{"compound": "InGaZnO4 (amorphous, low density, 4.75 g/cm³)", "system": "Ga atom (neighbours O at 1.88, 1.90 and 1.92 Å; nearest metal Ga at 2.81 Å; 1.78 Å from the defect) with the most spin in its sphere at an O vacancy holding two H (charge +1; as H2; the missing O was bonded to 1 Ga and 2 Zn; nearest metals Ga at 1.8 Å, Zn at 2.6 Å, Zn at 2.8 Å, In at 3.1 Å and Ga at 3.7 Å)", "method": "LAK on r2SCAN geometries", "remark": "not checked against measurements; a learned potential made the glass; the structure isn't a minimum in HSE06; the isotropic part lacks core polarization; this form is never the stable one in HSE06", "isotropic component of the ⁶⁹Ga hyperfine coupling tensor [MHz]": 3029, "principal ⁶⁹Ga hyperfine coupling constant of smallest magnitude [MHz]": 2953, "⁶⁹Ga hyperfine coupling A_yy (intermediate-magnitude principal value) [MHz]": 2955, "principal ⁶⁹Ga HFCC (largest in magnitude) [MHz]": 3180}
{"compound": "cubic Sn3Y", "method": "DFT (r2SCAN)", "remark": "not checked against measurements", "fraction of the Fermi surface area on open sheets [%]": 79, "relative Fermi surface area of closed hole-like pockets [%]": 9, "S_e,closed/S_FS (area ratio, closed electron pockets to total Fermi surface) [%]": 12}
{"compound": "C54 Si2Ti", "space_group": "#70", "system": "vacancy-assisted diffusion of substitutional B on Si sites, path: the lowest for long-range travel along one line", "method": "DFT-PBEsol", "remark": "not checked against measurements", "activation energy for migration [eV]": 0.76}
{"compound": "gas-phase reaction Ag(acac) → Ag + acac", "system": "acac: acetylacetonato", "method": "PBE0-D3(BJ)", "remark": "not checked against measurements", "bond strength as the dissociation enthalpy at T = 298 K [kJ/mol]": 219.8, "reaction entropy change at 298 K, 1 bar [J/(mol K)]": 141}